Calculated properties

At the r2SCAN meta-GGA level, interstitial H at the metastable form of the coincidence interface of Si-terminated NiSi2(111) with N-terminated TiN(111) (solute at its lowest-energy site, one per 0.88 nm², with TiN strained -2.8% and -2.8% to fit a 7:12 surface-cell match at 10.9° rotation) (remark: an idealized interface, with no sites tried inside the TiN; the clean interface may be only metastable) shows a nearest N neighbour distance from the H solute of 1.04 Å, a Q_Bader(H solute) of 0.36 e and a Voronoi polyhedral volume of the H solute atom of 10.0 Å³.